First-principles data

formula & space group & system & functional & result \\
\hline
AlNb5 (010) & Cmmm & 13.6 Å thick film & PBEsol & work function 4.81 eV \\
Y3N2 & R-3m & - & HSE12s & average DOS within approximately ±0.4 eV of the Fermi level 0.517 states/eV per atom \\